Formula; System; Method; Remark; Result
hydroxylated (-111) surface of monoclinic HfO2 with 2.3 terminal and 2.3 bridging OH groups per nm²; "N atom (in C6H16HfN2; bonded to 2 C and Hf) of the adsorbed product of the step O-H* + O-Hf(NEtMe)3* → (O)2Hf(NEtMe)2* + HNEtMe (earlier: Hf(NEtMe)4 binds at O-H and loses NEtMe as HNEtMe), surface concentration Γ = 0.76 nm⁻²"; HSE06 ΔSCF on r²SCAN+rVV10 geometries; "its lab check passed, but had no case like this; the product may have lower forms"; N 1s core ionization energy (relative to the vacuum level of the surface with no adsorbate, calibrated using one experimental peak) 402.68 eV
Ir(111) slab with a p(2×2) array of O adatoms in threefold fcc positions (¼ monolayer); "N atom (bonded to 2 C and Zr; N-C 1.37 to 1.45 Å, N-Zr 2.15 Å; one of 2 alike) of intact adsorbed ZrCp(NMe2)3, surface concentration Γ = 0.98 nm⁻²"; RPBE ΔSCF on r²SCAN+rVV10 geometries; its lab check passed, but had no case like this; Fermi-referenced N 1s XPS binding energy calibrated to a single measured peak 397.42 eV
clean RuAl(110) surface; N atom (bonded to H, C and N) of intact adsorbed benzotriazole, surface concentration Γ = 1.00 nm⁻²; RPBE ΔSCF on r²SCAN+rVV10 geometries; its lab check passed, but had no case like this; Fermi-referenced N 1s XPS binding energy calibrated to a single measured peak 400.14 eV
bare Al(111) slab; N atom (bonded to 2 C and Si, and to Al of the surface) of intact adsorbed SiMe3(NMe2), surface concentration Γ = 0.91 nm⁻²; r²SCAN ΔSCF on r²SCAN+rVV10 geometries; "its lab check passed, but had no case like this; the hole is probably overscreened in this small cell"; Fermi-referenced N 1s XPS binding energy calibrated to a single measured peak 400.14 eV
β-Si3N4(0001) with 6.0 NH2 and 6.0 NH per nm²; "surface N atom (bonded to 2 H, and to Mo of the adsorbate; donating 2 H bonds to N; 1.0 Å above the adsorbate-free surface's top heavy atom) beside reacted MoF6 (split into F5H2MoN (with NH2 from the slab, with no bond to the surface) and F (on Si)), coverage 0.67 per nm²"; HSE06 ΔSCF on r²SCAN+rVV10 geometries; "its lab check passed, but had no case like this; other products may be lower; less sure, as electrons probably drifted into a level that the hole pulls down"; "N 1s core ionization energy (relative to the vacuum level of the surface with no adsorbate, calibrated using one experimental peak) 402.23 eV; N 1s BE shift from the substrate signal 1.80 eV"
bare AlN(10-10); "surface N atom (bonded to 3 Al, and to Si of the adsorbate; 0.2 Å above the adsorbate-free surface's top heavy atom) beside the adsorbed product of the step SiMe3(NMe2) → SiMe3* + NMe2*, coverage 1.08 per nm²"; r²SCAN ΔSCF on r²SCAN+rVV10 geometries; "its lab check passed, but had no case like this; the product may have lower forms"; "N 1s core ionization energy (relative to the vacuum level of the surface with no adsorbate, calibrated using one experimental peak) 401.90 eV; N 1s BE shift from the substrate signal 0.79 eV; initial-state term of ΔE_B(N 1s) relative to the substrate line 0.64 eV; core-hole screening contribution to the N 1s BE shift relative to the substrate signal 0.15 eV"
bare Ru(0001); "N atom (bonded to 2 C and Ti, and to Ru of the surface; one of 3 alike) of intact adsorbed Ti(NMe2)4, coverage 0.99 per nm²"; PBEsol ΔSCF on r²SCAN+rVV10 geometries; its lab check passed, but had no case like this; Fermi-referenced N 1s XPS binding energy calibrated to a single measured peak 398.79 eV
amorphous Al2O3 with 7.2 OH per nm²; N atom (bonded to 2 H and C, and to Al of the surface) of intact adsorbed MeNH2, coverage 0.90 per nm²; r²SCAN ΔSCF on r²SCAN+rVV10 geometries; "one small patch, and a learned potential made the glass; the surface is metastable, as it has a lower form"; N 1s core ionization energy (relative to the vacuum level of the surface with no adsorbate, calibrated using one experimental peak) 406.20 eV
bare Rh(111) slab; "N atom (in C6H18N3Si; bonded to 2 C and Si, and to Rh of the surface; one of 2 alike) of reacted SiH(NMe2)3 (split into C6H18N3Si (on Rh) and H (on Rh)), surface concentration Γ = 1.01 nm⁻²"; r²SCAN ΔSCF on r²SCAN+rVV10 geometries; "its lab check passed, but had no case like this; other products may be lower"; Fermi-referenced N 1s XPS binding energy calibrated to a single measured peak 398.98 eV
monoclinic ZrO2(-111) hydroxylated to 4.5 bridged OH groups/nm²; "N atom (in C7H11HfN; bonded to 2 C and Hf, and to Zr of the surface) of the adsorbed product of the step O-H* + O-Hf(C5H5)(NMe2)2* → (O)2Hf(C5H5)(NMe2)* + HNMe2 (earlier: HfCp(NMe2)3 binds at O-H and loses NMe2 as HNMe2), surface concentration Γ = 0.75 nm⁻²"; r²SCAN ΔSCF on r²SCAN+rVV10 geometries; "its lab check passed, but had no case like this; the product may have lower forms"; N 1s core ionization energy (relative to the vacuum level of the surface with no adsorbate, calibrated using one experimental peak) 402.85 eV
orthorhombic Hf0.5Zr0.5O2 capacitor with TiN(111) electrodes; "N atom (bonded to 6 Ti at 2.13 to 2.16 Å; 3.0 Å from the defect's centre; 3.5 Å into the electrode from the electrode's outer plane that the polarization points towards) at an N vacancy (3.5 Å into the electrode from the electrode's outer plane that the polarization points towards) in a stack"; PBEsol ΔSCF on r²SCAN geometries; "atoms' shifts narrowly missed their lab check; one small model of the interface; the stack's own moments are left out"; "XPS binding energy of N 1s with respect to the Fermi level, calibrated to a single experimental line 397.39 eV; shift in the nitrogen 1s binding energy from its average in the interior of the electrode in the structure without the defect 0.07 eV; initial-state contribution to the N 1s core-level shift relative to the mean line position inside the electrode without the defect 0.05 eV; screening contribution to the N 1s binding-energy shift, referenced to the average inside the electrode of the defect-free stack 0.02 eV"
(101)-oriented α-cristobalite SiO2 with a single-silanol surface concentration of 4.9 × 10¹⁴ cm⁻²; "N atom (in H3N2Ru; bonded to H, N and Ru; accepting an H bond from O) of the adsorbed product of the step O-Ru(C5H5)* + N2H4 → O-Ru(NHNH2)* + CpH (earlier: RuCp2 binds at O-H and loses Cp as CpH), surface concentration Γ = 0.61 nm⁻²"; r²SCAN ΔSCF on r²SCAN+rVV10 geometries; "its lab check passed, but had no case like this; the product may have lower forms"; N 1s core ionization energy (relative to the vacuum level of the surface with no adsorbate, calibrated using one experimental peak) 405.34 eV